Calculations on Ba2RhAuAs2 (space group P-6m2) with r²SCAN+rVV10 yield a compression modulus of 69 GPa.
With r²SCAN, we obtain for Ba2Rh5Si4 (space group Fmmm) a calculated VBM–CBM gap of 0.00 eV.
Calculations on NpRu2Si2 (space group I4/mmm) with r²SCAN yield a 11 component of the elastic stiffness tensor in Voigt notation of 270 GPa, a 12 component of the elastic stiffness tensor in Voigt notation of 133 GPa, a 13 component of the elastic stiffness tensor in Voigt notation of 83.3 GPa, a 33 component of the elastic stiffness tensor in Voigt notation of 233 GPa, a 44 component of the elastic stiffness tensor in Voigt notation of 76.7 GPa and a 66 component of the elastic stiffness tensor in Voigt notation of 128 GPa.
Calculations on KHgMnBr6 (space group P-31c) with r²SCAN+U+rVV10 yield a Mn–Br nearest-neighbor distance of 2.60 Å, a Hg–Br nearest-neighbor distance of 2.79 Å and a K–Br nearest-neighbor distance of 3.23 Å.